Computed values

Compound & Symmetry & Case & Theory & Remark & out-of-plane strain normal to (0001) [%] \\
\hline
SnSSe & P63mc & +3% biaxial strain in the (0001) plane & r²SCAN+D3(BJ) & doubtful: two programs disagree under rev-vdW-DF2 & -2.279 \\
Fe5Si & P-3m1 & +1% biaxial strain in the (0001) plane & PBEsol & - & -0.599 \\
Sn6GeSi3 & R3m & +1.5% biaxial strain in the (0001) plane & r2SCAN & - & -0.673 \\
ZnCdMg2O4 & P3m1 & biaxial ε∥ = -1.2%, (0001) plane & r2SCAN & - & 1.197 \\
rhombohedral S & - & biaxial ε∥ = +1.5%, (0001) plane & HSE06+D3 & - & -0.983 \\
Ge4Si7C & P3m1 & biaxial ε∥ = +1.5%, (0001) plane & r2SCAN & - & -0.541 \\
Ge2Ga2Te5 & P-3m1 & +1% biaxial strain in the (0001) plane & r²SCAN+rVV10 & - & -0.969 \\
W3Se2Te4 & P-6m2 & biaxial ε∥ = -1%, (0001) plane & r²SCAN+rVV10 & - & 0.412 \\
Cu2ScYO4 & P-3m1 & biaxial ε∥ = -3.6%, (0001) plane & r2SCAN & - & 2.171 \\
Al5InP2As4 & P3m1 & biaxial ε∥ = -1%, (0001) plane & HSE06 & - & 0.562 \\
TiHf2SSe5 & P3m1 & biaxial ε∥ = +1.5%, (0001) plane & HSE06+D3 & - & -0.536 \\
TiO & P-62m & +0.75% biaxial strain in the (0001) plane & r2SCAN & - & -0.482 \\